VReS3Te in P3m1 by r2SCAN+D3(BJ) (remark: doubtful: a missing or small moment may come from starting with too little spin, or none) → density of states within about 0.2 eV of the Fermi energy 0.780 states/eV per atom
rhombohedral TlAu$_2$Sb in R$\bar{3}$m by hybrid DFT (HSE06) → density of states within about 0.2 eV of the Fermi energy 0.405 states/eV per atom, average electron speed at the Fermi level 10.89 10⁵ m/s
tetragonal TaPd$_2$Cu in I4/mmm by hybrid DFT (HSE06) → density of states within about 0.2 eV of the Fermi energy 0.390 states/eV per atom, average electron speed at the Fermi level 2.816 10⁵ m/s
tetragonal Ag$_3$Cu in P4/mmm by r2SCAN+rVV10 → density of states within about 0.2 eV of the Fermi energy 0.269 states/eV per atom
Ni3In in P63/mmc, +4.5% biaxial strain in the (11-20) plane by vdW-DF → density of states within about 0.2 eV of the Fermi energy 1.468 states/eV per atom, maximum site-projected spin moment 0.003 μB
IrRhZnGa in F-43m, +1.5% biaxial strain in the (110) plane by DFT (PBEsol) → density of states within about 0.2 eV of the Fermi energy 0.255 states/eV per atom, average electron speed at the Fermi level 8.779 10⁵ m/s, strain-induced change in total energy 6.997 meV atom⁻¹, direction-averaged in-plane stress σ$_{ip}$ (positive for tension) 5.407 GPa
Sc4HfCd in P4/mmm by HISS → density of states within about 0.2 eV of the Fermi energy 0.918 states/eV per atom
rhombohedral BaPdZn$_2$ in R$\bar{3}$m, +1.2% biaxial strain parallel to (0001) by DFT (r2SCAN) → density of states within about 0.2 eV of the Fermi energy 0.550 states/eV per atom, average electron speed at the Fermi level 5.275 10⁵ m/s, strain-induced change in total energy 3.105 meV atom⁻¹, direction-averaged in-plane stress σ$_{ip}$ (positive for tension) 1.725 GPa
tetragonal Au$_2$NiSn in P4/mmm by hybrid DFT (HSE06) → density of states within about 0.2 eV of the Fermi energy 0.361 states/eV per atom, average electron speed at the Fermi level 9.066 10⁵ m/s
trigonal TaNbSi$_3$C$_5$ in P3m1, 4.5 GPa by hybrid DFT (HSE06) (remark: doubtful: the average over energy may be far from the value at the Fermi level itself, and can even change the other way) → density of states within about 0.2 eV of the Fermi energy 0.255 states/eV per atom
monoclinic W$_2$SiGe in P2/m, constrained to the Ti$_2$SiGe lattice by DFT (r2SCAN) (remark: doubtful: a control may not isolate what it is meant to, or may not be quite as described) → density of states within about 0.2 eV of the Fermi energy 0.787 states/eV per atom, average electron speed at the Fermi level 4.645 10⁵ m/s, direction-averaged Drude plasma frequency 6.261 eV, mean ρ$_0$ × λ over crystal directions 7.162 10⁻¹⁶ Ω m²
orthorhombic TiCuAl$_4$ in Cmmm by DFT (LDA) → density of states within about 0.2 eV of the Fermi energy 0.525 states/eV per atom
PtNiB2 in Pmn21 by optB86b-vdW → density of states within about 0.2 eV of the Fermi energy 0.378 states/eV per atom
monoclinic MgAg$_2$Al$_2$ in C2/m, 1.5 GPa by r2SCAN+rVV10 → density of states within about 0.2 eV of the Fermi energy 0.239 states/eV per atom
trigonal Nb$_2$Fe in P$\bar{3}$m1, constrained to the Nb$_2$Ru lattice by HSE12s (remark: doubtful: the cell isn't fully relaxed) → density of states within about 0.2 eV of the Fermi energy 0.869 states/eV per atom, spin polarisation near the Fermi level -1.74 %, maximum site-projected spin moment 3.297 μB
Rh in P63/mmc, +2% biaxial strain in the (0001) plane, other dimensions held by optB88-vdW → density of states within about 0.2 eV of the Fermi energy 1.566 states/eV per atom, average electron speed at the Fermi level 3.949 10⁵ m/s